DFT results

unsupported (010) nanosheet comprising 12 cationic layers of orthorhombic Pca21-ZrO$_{2}$, polar axis along c, clean surfaces / r2SCAN+rVV10 (remark: not checked against measurements) / mean bond length of O bound to 2 cations (at the surface): 1.99 Å / mean Bader charge of O bound to 2 cations (at the surface): -1.23 e / mean bond length of O bound to 4 cations (at the surface): 2.23 Å / mean Bader charge of O bound to 4 cations (at the surface): -1.38 e
unsupported (101) nanosheet comprising 8 cationic layers of orthorhombic Pca21-Hf$_{0.5}$Zr$_{0.5}$O$_{2}$, polar axis along [001], Hf and Zr ordered in alternate layers, 1×2 supercell, OH⁻ and H⁺ adsorbed on the positive and negative faces respectively, 1 of each per 74 Å² / r2SCAN+rVV10 (remark: not checked against measurements) / mean bond length of O bound to 2 cations (at the polarization's negative face): 2.01 Å / mean Bader charge of O bound to 2 cations (at the polarization's negative face): -1.25 e / mean bond length of O bound to 3 cations (at the polarization's negative face): 2.12 Å / mean Bader charge of O bound to 3 cations (at the polarization's negative face): -1.31 e / mean bond length of OH bound to 1 cation (at the polarization's negative face): 1.94 Å / mean Bader charge of OH bound to 1 cation (at the polarization's negative face): -0.65 e
a free-standing (011) film of 7 cation layers cut from monoclinic (P21/c) HfO2, bare / r2SCAN+rVV10 (remark: not checked against measurements) / mean bond length of O bound to 2 cations (at the face with the lower vacuum level): 1.97 Å / mean Bader charge of O bound to 2 cations (at the face with the lower vacuum level): -1.22 e / mean bond length of O bound to 3 cations (at the face with the lower vacuum level): 2.11 Å / mean Bader charge of O bound to 3 cations (at the face with the lower vacuum level): -1.32 e